[LAK on r2SCAN geometries] non-crystalline InGaZnO₄ formed by cooling at 270 kelvin per picosecond, O atom (neighbours Zn at 1.98 Å (which has 4 O), In at 2.04 Å (5 O), Zn at 2.10 Å (4 O), Zn at 2.11 Å (4 O); 2.33 Å from the defect) at interstitial H (charge 0; as H on metal; nearest metals Zn at 1.7 Å, Ga at 2.4 Å, Zn at 2.5 Å, Ga at 2.8 Å and In at 3.0 Å) (remark: a learned potential made the glass; the structure isn't a minimum in HSE06; this form is never the stable one in HSE06): net s spin on the atom (in its PAW sphere) = 0.006 electrons, net p spin on the atom (in its PAW sphere) = 0.127 electrons